Formula	Symmetry	System	Functional	Result	observed
RhPt2Si6	Immm, No. 71	-	r2SCAN	density 7.83 g/cm³; energy above competing phases 39 meV/atom; cohesive energy 5.47 eV/atom; states at Fermi level 0.15 per eV per atom	-
IrZnGa2	P42/mnm	-	HSE06	density 9.37 g/cm³; energy above competing phases -68 meV/atom	-
Ag2MgCl4	Fd-3m, No. 227	-	r2SCAN+rVV10	density 3.89 g/cm³; energy above competing phases 63 meV/atom; cohesive energy 3.19 eV/atom	-
Ti3Ta2Ir3O	P63/mcm, No. 193	-	PBEsol	density 13.91 g/cm³; energy above competing phases 85 meV/atom; states at Fermi level 0.49 per eV per atom	-
Hf2RuBi2	I4/mmm, No. 139	-	r2SCAN	density 11.86 g/cm³; energy above competing phases 88 meV/atom; cohesive energy 5.08 eV/atom; states at Fermi level 0.61 per eV per atom	-
CsAl2Ti2F15	C2, No. 5	-	r2SCAN	density 3.44 g/cm³; energy above competing phases 16 meV/atom; cohesive energy 5.23 eV/atom	-
ReTe3	I4mm	-	r2SCAN+rVV10	density 7.38 g/cm³; energy above competing phases 144 meV/atom; cohesive energy 3.89 eV/atom; states at Fermi level 0.22 per eV per atom	-
Mg7SnTe8	F-43m, No. 216	-	r2SCAN	density 3.86 g/cm³; energy above competing phases 63 meV/atom; cohesive energy 2.99 eV/atom	-
MoTe2	P-62c	-	vdW-DF-cx	density 7.45 g/cm³	MoTe2 (hexagonal, P63/mmc): density = 7.7 g/cm³ (298 K)
InAl15C4O16	Pm, No. 6	-	r2SCAN	density 2.97 g/cm³; cohesive energy 6.07 eV/atom	-
Zr20Co6As21	P-3m1, No. 164	-	r2SCAN	density 7.02 g/cm³; energy above competing phases 46 meV/atom; cohesive energy 5.40 eV/atom; states at Fermi level 0.22 per eV per atom	-
Sr3CaO4	Pm-3m	-	r2SCAN	density 4.64 g/cm³; energy above competing phases 37 meV/atom; cohesive energy 5.35 eV/atom	-
Ba6Ti4Nb4O19	Cm, No. 8	-	r2SCAN	density 6.19 g/cm³; energy above competing phases 32 meV/atom; cohesive energy 6.48 eV/atom; states at Fermi level 0.07 per eV per atom	-
CaAlSiN3	Cc	-	r2SCAN	density 3.25 g/cm³; energy above competing phases -17 meV/atom; cohesive energy 5.64 eV/atom	CaAlSiN3 (Cmc21): density = 3.26 g/cm³ (Eu2+-activated phosphor)
InAl2Sb3	Cc, No. 9	-	r2SCAN+rVV10	density 4.80 g/cm³; energy above competing phases 1 meV/atom; cohesive energy 3.31 eV/atom	-
FeAlN2	Pna21	-	r2SCAN	density 4.23 g/cm³; energy above competing phases 62 meV/atom; cohesive energy 5.29 eV/atom	-
Nd28C2O41	P-1, No. 2	-	r2SCAN	density 7.09 g/cm³; energy above competing phases 28 meV/atom	-
GaAl4N5	Cmc21	-	r2SCAN	density 3.88 g/cm³; energy above competing phases 2 meV/atom; cohesive energy 5.55 eV/atom	-
AgMg23Mo7ReN32	P1, No. 1	-	r2SCANh	density 3.99 g/cm³	-
Ca2NiV2O9	P21/m, No. 11	-	r2SCAN+U	density 3.69 g/cm³	-
RuAl2	P6222	-	r2SCAN	density 6.23 g/cm³; cohesive energy 5.24 eV/atom	RuAl2 (Fddd): density = 6.206 g/cm³ (X-ray)
Ti2BC	P-3m1, No. 164	no spin	r2SCAN	density 4.60 g/cm³; cohesive energy 6.72 eV/atom; states at Fermi level 0.46 per eV per atom	-
Sc3Zr3Ni2	Cm	-	r2SCAN	density 5.44 g/cm³; energy above competing phases 50 meV/atom; cohesive energy 5.03 eV/atom; states at Fermi level 1.11 per eV per atom	-
Ba4O3	R-3m, No. 166	-	r2SCAN+rVV10	density 5.49 g/cm³; energy above competing phases 45 meV/atom; cohesive energy 4.86 eV/atom; states at Fermi level 0.40 per eV per atom	-
Ca2HfP2Se	P-3m1, No. 164	-	rev-vdW-DF2	density 5.01 g/cm³; energy above competing phases 38 meV/atom; states at Fermi level 0.08 per eV per atom	-
Ca4Ag4BAs3S12	R3	-	r2SCAN	density 3.31 g/cm³; energy above competing phases 16 meV/atom; cohesive energy 3.88 eV/atom	-
Rh2TiIn	I4/mmm, No. 139	-	r2SCAN	density 9.89 g/cm³; energy above competing phases -45 meV/atom; cohesive energy 5.26 eV/atom; states at Fermi level 0.31 per eV per atom	-
MgZnO2	Fd-3m, No. 227	-	r2SCAN	density 5.31 g/cm³; energy above competing phases 50 meV/atom; cohesive energy 4.47 eV/atom	-
LaSc7Au8Ge8	P3m1	-	r2SCAN	density 9.35 g/cm³; energy above competing phases 32 meV/atom; cohesive energy 4.55 eV/atom; states at Fermi level 0.12 per eV per atom	-
Sc2Mn3Co	C2/m	-	r2SCAN	density 5.61 g/cm³; energy above competing phases 26 meV/atom; cohesive energy 3.91 eV/atom; states at Fermi level 0.75 per eV per atom	-
Nb4WSi3	I4/mcm	-	r2SCAN	density 8.50 g/cm³; energy above competing phases -7 meV/atom; cohesive energy 6.60 eV/atom; states at Fermi level 0.64 per eV per atom	-
Ta4Ni2Pt3	Cmmm, No. 65	-	r2SCAN	density 17.52 g/cm³; energy above competing phases 20 meV/atom; cohesive energy 7.01 eV/atom; states at Fermi level 0.64 per eV per atom	-